Task: estimate the DFT-PBEsol result for Ta<sub>2</sub>VC<sub>3</sub> (tantalum vanadium carbide) (Immm) (+1.2% biaxial strain parallel to (100)).
Answer: longest distance from C to its first shell of neighbours 2.226 Å and strain normal to the (100) plane -0.712 %

Q: What does DFT-r2SCAN give for Y<sub>2</sub>Re<sub>4</sub>SiGeC<sub>2</sub> (Amm2)?
A: The longest distance from C to its first shell of neighbours is 1.943 Å.

Q: What does DFT-PBE give for SnSi<sub>5</sub>C<sub>6</sub> (Cm) (+1.5% uniaxial strain parallel to [001])?
A: The longest distance from C to its first shell of neighbours is 2.165 Å and the mean transverse strain is -0.139 %.

Q: What does DFT-r2SCAN give for Nb<sub>2</sub>CSi (Pmmn) (under 16 GPa)?
A: The longest distance from C to its first shell of neighbours is 2.343 Å and the change in volume is -7.032 %.

Q: What does DFT-PBE give for Co<sub>2</sub>C (cobalt carbide) (Pnnm) (+1.2% biaxial strain parallel to (001))?
A: The longest distance from C to its first shell of neighbours is 1.918 Å and the strain normal to the (001) plane is -1.034 %.

Task: estimate the DFT-PBE result for Ge2CSe6 (C222) (at 1.5 GPa).
Answer: longest distance from C to its first shell of neighbours 2.005 Å and change in volume -4.546 %

Task: estimate the DFT-PBE result for ZrTa<sub>2</sub>W<sub>3</sub>C<sub>6</sub> (zirconium tantalum tungsten carbide) (Cm) (-1.6% uniaxial strain parallel to [010]).
Answer: longest distance from C to its first shell of neighbours 2.385 Å and mean transverse strain 0.502 %

Q: What does DFT-r2SCAN give for Sn<sub>2</sub>Si<sub>4</sub>C<sub>3</sub>Ge<sub>3</sub> (Cm) (-1.2% biaxial strain parallel to (010))?
A: The longest distance from C to its first shell of neighbours is 2.265 Å and the strain normal to the (010) plane is 0.706 %.

Q: What does DFT-PBE give for TiSiC<sub>2</sub> (Cm) (+0.8% biaxial strain parallel to (001))?
A: The longest distance from C to its first shell of neighbours is 2.095 Å and the strain normal to the (001) plane is -0.599 %.

Q: What does DFT-PBEsol give for K2La2SiC3O12 (Pm) (+0.75% biaxial strain in the (001) plane)?
A: The longest distance from C to its first shell of neighbours is 1.307 Å and the strain normal to the (001) plane is -0.938 %.

Task: estimate the DFT-PBE result for Nb<sub>2</sub>Mo<sub>2</sub>CN<sub>3</sub> (P2/m) (-1% uniaxial strain parallel to [010]).
Answer: longest distance from C to its first shell of neighbours 2.207 Å and mean transverse strain 0.250 %

Task: estimate the DFT-PBEsol result for Sc<sub>3</sub>RuC<sub>4</sub> (scandium ruthenium carbide) (Immm).
Answer: longest distance from C to its first shell of neighbours 1.429 Å